DFT results

LiNbO3-type FeScO3 (R3c) | r²SCAN+U+rVV10 | density ρ 4.57 g/cm³ | energy above the convex hull of competing phases 30 meV atom⁻¹
CsTiVF₆ (No. 216) | r2SCAN | density ρ 4.09 g/cm³ | energy above the convex hull of competing phases 94 meV atom⁻¹ | cohesive energy of the solid 4.99 eV/atom
AlPS₄ (No. 23) | r²SCAN+rVV10 | density ρ 2.11 g/cm³ | energy above the convex hull of competing phases 10 meV atom⁻¹ | cohesive energy of the solid 3.94 eV/atom
NbNi6Al (P4/mmm) | r2SCAN | density ρ 8.54 g/cm³ | energy above the convex hull of competing phases -8 meV atom⁻¹ | cohesive energy of the solid 5.12 eV/atom | D(E_F) 0.16 per eV per atom